Simulation summary

We ran ωB97M-V/SMD//B3LYP-D4 on the third intermediate in the aqueous cleavage of the Ge-O bond of Ge(OH)F2-OGe(OH)3 (a cluster model of GeO2) by acid hydrolysis with H3O⁺ (3 further explicit waters, etchant at 1 mol/L, associative path; at this point: adduct) and found that its Ge–O(leaving group) Wiberg bond index is 0.45, its intrinsic atomic orbital partial charge on the central germanium atom is 1.81 e and its IAO-derived partial atomic charge on the O being displaced is -0.80 e.

When the third transition state in the aqueous cleavage of the Ge-O bond of Ge(OH)2F-OSiH3 (a cluster model of SiGe's oxide) by F⁻ (3 further explicit waters, etchant at 1 mol/L, associative path; at this point: 2 H transfers) is calculated with ωB97M-V/SMD//B3LYP-D4, the Ge–O(leaving group) Wiberg bond index is 0.41, the intrinsic atomic orbital partial charge on the central germanium atom is 1.74 e and the IAO-derived partial atomic charge on the O being displaced is -0.92 e.

When the intermediate in the aqueous cleavage of the Ge-O bond of GeH(GeH3)2-OH (a cluster model of germanium) by HF (3 further explicit waters, etchant at 1 mol/L, associative path; at this point: adduct) is calculated with ωB97M-V/SMD//B3LYP-D4, the Ge–O(leaving group) Wiberg bond index is 0.17, the intrinsic atomic orbital partial charge on the central germanium atom is 0.58 e, the IAO-derived partial atomic charge on the O being displaced is -0.76 e and the Ge–F Wiberg index for the newly created bond is 0.47.

When the first transition state in the aqueous cleavage of the Ge-O bond of Ge(OH)3-OGe(OH)3 (a cluster model of GeO2) by NH2OH (by its O) (3 further explicit waters, etchant at 1 mol/L, associative path; at this point: Ge-O forms) is calculated with ωB97M-V/SMD//B3LYP-D4, the Ge–O(leaving group) Wiberg bond index is 0.75, the intrinsic atomic orbital partial charge on the central germanium atom is 1.77 e, the IAO-derived partial atomic charge on the O being displaced is -0.94 e and the Ge-O Wiberg bond order (forming bond) is 0.08.

When the second transition state in the aqueous cleavage of the Ge-O bond of Ge(OH)3-OSi(OH)3 (a cluster model of SiGe's oxide) by HF (3 further explicit waters, etchant at 1 mol/L, associative path; at this point: H transfer) is calculated with ωB97M-V/SMD//B3LYP-D4, the Ge–O(leaving group) Wiberg bond index is 0.43, the intrinsic atomic orbital partial charge on the central germanium atom is 1.78 e and the IAO-derived partial atomic charge on the O being displaced is -0.89 e.

When the third intermediate in the aqueous cleavage of the Ge-O bond of GeF3-OSiH3 (a cluster model of SiGe's oxide) by HF with H3O⁺ (3 further explicit waters, etchant at 1 mol/L, its parts already together, associative path; at this point: adduct) is calculated with ωB97M-V/SMD//B3LYP-D4, the Ge–O(leaving group) Wiberg bond index is 0.41, the intrinsic atomic orbital partial charge on the central germanium atom is 1.88 e and the IAO-derived partial atomic charge on the O being displaced is -0.81 e.

When the second transition state in the aqueous cleavage of the Ge-O bond of GeF3-OSiH3 (a cluster model of SiGe's oxide) by HF with H3O⁺ (3 further explicit waters, etchant at 1 mol/L, its parts already together, associative path; at this point: Ge-O forms and H transfer) is calculated with ωB97M-V/SMD//B3LYP-D4, the Ge–O(leaving group) Wiberg bond index is 0.63, the intrinsic atomic orbital partial charge on the central germanium atom is 1.91 e, the IAO-derived partial atomic charge on the O being displaced is -0.94 e and the Ge-O Wiberg bond order (forming bond) is 0.05.

We ran ωB97M-V/SMD//B3LYP-D4 on the third transition state in the aqueous cleavage of the Ge-O bond of Ge(OH)3-OSiH3 (a cluster model of SiGe's oxide) by water (3 further explicit waters, in pure water, associative path; at this point: H transfer) and found that its Ge–O(leaving group) Wiberg bond index is 0.42, its intrinsic atomic orbital partial charge on the central germanium atom is 1.73 e and its IAO-derived partial atomic charge on the O being displaced is -0.89 e.